Simulation summary

formula  case  method  remark  adsorption energy (negative if bound) [eV]
HF adsorbed on hydroxylated α-quartz SiO2(0001) with 9.7 geminal OH groups per nm²  undissociated, 0.70 molecules/nm²  RPA+rSE@PBEsol//r2SCAN+rVV10  not checked against measurements  -0.50